[DFT (r2SCAN)] tetragonal Y2ScAg (space group #99): volume per atom = 26.6 A^3/atom